DFT results

Within ωB97X-D3(BJ), the product complex of the gas-phase reaction CH3CH2SH + Si(OH)3(Si(OH)3) → SiH(OH)3 + Si(OH)3(SCH2CH3) (singlet; second reactant: a molecular model of an oxygen vacancy, which is an Si-Si bond; surface modeled: silica) is found to have a H-S bond length (bond that breaks during the reaction) of 3.42 Å, a Mayer bond index of the H-S bond that the reaction cleaves of 0.00, a breaking Si–Si bond length of 4.10 Å, a Mayer bond order of the breaking Si–Si bond of 0.00, a H–Si distance (bond formed in the reaction) of 1.47 Å and a Mayer bond order (MBO) of the H–Si bond created during the reaction of 0.97.
Within ωB97X-D3(BJ), the gas-phase reaction CH3CH2SH + SiCl(OSiH3)3 → HCl + Si(OSiH3)3(SCH2CH3) (second reactant: a molecular model of a chloride; surface modeled: silica) is found to have an internuclear separation of the reacting H–S bond in the first reactant of 1.34 Å, a Mayer bond order (MBO) of the reactive H–S bond in the first reactant of 0.97, a bond distance d(Si–Cl) (reactant 2, reacting bond) of 2.06 Å, a MBO(Si–Cl) for the reacting bond in the second reactant of 1.12 and a q_Hirshfeld(Si) at the reaction site in reactant 2 of 0.57 e.
Within ωB97X-D3(BJ), the gas-phase reaction CH3CH2SH + cyclo[NHSiH2NHSiH2] → CH3CH2SSiH2NHSiH2NH2 (second reactant: a molecular model of a silazane ring of two Si; surface modeled: silicon nitride) is found to have a H···S separation in the product after cleavage of this bond of 3.37 Å, a BO_Mayer(H–S) of the broken bond in the product of 0.00, a distance between the newly bonded H and N atoms in the product of 1.01 Å, a H–N Mayer bond order in the product (new bond) of 0.95, a distance between the newly bonded Si and S atoms in the product of 2.12 Å and a Si–S Mayer bond order in the product (new bond) of 1.13.